Computed values

We ran SCAN on GaCa2Ge (space group Amm2, orthorhombic) and found that its DOS within ~0.2 eV of EF is 0.269 states/eV per atom and its ⟨vF⟩ is 4.732 10⁵ m/s. When Sr4SbTe2Cl (space group I4/mmm, tetragonal) ((100) biaxial strain, ε∥ = +2.4%, ε⊥ = 0) is calculated with r2SCAN, the energy relative to the unstrained structure is 9.514 meV/atom and the mean in-plane stress σ∥ (positive = tensile) is 1.622 GPa. We ran r2SCAN on Cd3Be2STe4 (space group Imm2, orthorhombic) (at a pressure of 4 GPa) and found that its lowest zone-centre optic mode frequency (negative when imaginary) is 22.74 cm⁻¹, its direction-averaged optical dielectric constant is 7.278 and its directionally averaged long-wavelength refractive index is 2.698. When VTaP2 (space group P-3m1) is calculated with PET-OMat-S (machine-learned potential), the lowest zone-centre optic mode frequency (negative when imaginary) is 180.5 cm⁻¹. We ran HSE06 on AlGaScN3 (space group I4mm, tetragonal) (at a pressure of 16 GPa) and found that its calculated minimum direct band gap is 1.861 eV. We ran MACE-MPA-0+D3(BJ) (machine-learned potential) on Zn3Mg2Se3Te2 (space group Cm, monoclinic) and found that its volume per atom is 26 Å^3/atom. We ran r2SCAN on AgCo2Zr2 (space group Immm, orthorhombic) (ε_biax = -0.75% in the (001) plane) and found that its net magnetization is 0.1 μB/atom. We ran PET-OMat-S (machine-learned potential) on In2SiBi2 (space group C2/m, monoclinic) and found that its lowest zone-centre optic mode frequency (negative when imaginary) is 25.31 cm⁻¹. We ran LDA on LiHfIrSn (space group F-43m) and found that its E_form is -0.8 eV atom⁻¹. We ran PBEsol on AlCuV (space group I4mm, tetragonal) (constrained to the TaCuAl lattice) and found that its e-ph resistivity at 300 K (I ∥ ab) is 43.82 uOhm cm, its phonon resistivity ρph parallel to c at T = 300 K is 126.0 uOhm cm, its λe-ph is 0.494 and its conduction-electron mean free path at 300 K is 2.951 nm. We ran Stillinger-Weber (force field) on CdHg3Zn4S8 (space group P3m1) and found that its K0 is 84 GPa. When Al5AsSb4 (space group R3m, rhombohedral) (at a pressure of 1.5 GPa) is calculated with PBEsol, the calculated minimum direct band gap is 0.449 eV. When In3Zn2 (space group P-3m1, trigonal) is calculated with MACE-MPA-0 (machine-learned potential) (remark: doubtful: it relaxed to a cell whose proportions differ from the given one's by over 8%), the C44 is 2.91 GPa, the Poisson's ratio (Voigt–Reuss–Hill average) is 0.466, the polycrystalline P-wave velocity is 2.451 km s⁻¹, the polycrystalline transverse sound velocity is 0.615 km s⁻¹ and the θD from the mean sound velocity is 72.68 K. We ran PBEsol on V2MgS2O4 (space group C2/m, monoclinic) and found that its static relative permittivity is 14. When RhNb2 (space group I4/mcm, tetragonal) is calculated with BEEF-vdW (remark: without LO-TO splitting), the top zone-centre optical mode is 304 cm⁻¹. When LaYSi2 (space group Amm2, orthorhombic) (constrained to the CaLaSi2 lattice) is calculated with r2SCAN, the DOS within ~0.2 eV of EF is 0.656 states/eV per atom, the ⟨vF⟩ is 3.291 10⁵ m/s, the direction-averaged Drude plasma frequency is 3.118 eV and the mean ρ0 × λ over crystal directions is 20.52 10⁻¹⁶ Ω m². When NaHg2GaS4 (space group I-42m) is calculated with PET-OMat-S (machine-learned potential), the E_form is -0.5 eV atom⁻¹. We ran r²SCAN-L on Cd3ZnSeTe3 (space group R3m) (-1.5% biaxial strain in the (10-10) plane) and found that its calculated E_gap is 0.8 eV. We ran AM05 on SnCaNaK (space group F-43m, cubic) and found that its electron effective mass m* is 0.23 mₑ. When PbLi2GeTe3Se (space group Cm, monoclinic) is calculated with PBEsol, the E_form is -0.5 eV atom⁻¹. When cubic double perovskite NbAlSr2O6 (+3% [111] uniaxial strain) is calculated with r2SCAN (remark: without LO-TO splitting), the top zone-centre optical mode is 828 cm⁻¹. We ran rigid-ion Morse (force field) on Mg3ZnO4 (space group Pmm2) (-1.5% biaxial strain in the (001) plane) and found that its volume per atom is 11 Å^3/atom. We ran r²SCANh on FeNaO3 (space group R-3, rhombohedral) and found that its calculated E_gap is 2.4 eV. When Cd4SSe3 (space group R3m, rhombohedral) is calculated with MACE-MPA-0 (machine-learned potential), the lowest zone-centre optic mode frequency (negative when imaginary) is 26.65 cm⁻¹.